Computed values

Task: estimate the r2SCAN+rVV10 with HSE06 band edges result for Te vacancy in AgInTeSe (space group I212121).
Answer: no. of unpaired e⁻ (charge +2) 0.00, no. of unpaired e⁻ (charge 0) 0.00, no. of unpaired e⁻ (charge -1) 1 and no. of unpaired e⁻ (charge -2) 0.00

Task: estimate the DFT-HSE06 result for the (Sc_Hf–W_Hf) defect complex in HZO (space group Pc) (an ordered alloy) (remark: some electrons of Sc_Hf–W_Hf(-4) may be the host's own; some electrons of Sc_Hf–W_Hf(-5) may be the host's own).
Answer: transition level ε(4−/5−) measured from the VBM 5.50 eV and transition level ε(4−/5−) measured down from the CBM 0.08 eV

Task: estimate the DFT-r2SCAN result for NbZnO3F(20-1) (space group C2/m) (terminated by F over Zn and 2 O, from the bulk band edges).
Answer: ionization potential (IP) 7.46 eV

Q: What does DFT-r2SCAN give for the Ni_Sn–Sn_Ni double antisite in intermetallic Ni3Sn4 (space group R-3m) (charge: 0)?
A: The energy cost of swapping two nearby atoms is 1.90 eV.